Calculated properties

[PBEsol] Mg₂Si₂GeO₈ (C2): lowest q = 0 optical phonon frequency ν_opt (minus sign if imaginary) = 198.6 cm^-1, average ε_∞ = 3.276, directionally averaged long-wavelength refractive index = 1.810
[PBEsol] W₆Al₂GaC₃ (Cm): formation energy from the elements = 0.0 eV atom⁻¹
[PBEsol] Mg₂Zn₃Se₅ (R3m): Debye temperature (elastic) = 252.3 K
[PET-MAD-S 1.6+D3(BJ) (machine-learned potential)] MgCdSSe (Pmm2), (010) plane strained biaxially by +0.8%: lattice thermal conductivity (κ_xx + κ_yy + κ_zz)/3 at 300 K = 9.414 W m⁻¹ K⁻¹, orientation-averaged phonon thermal conductivity at 300 K for isotopically pure material = 9.811 W m⁻¹ K⁻¹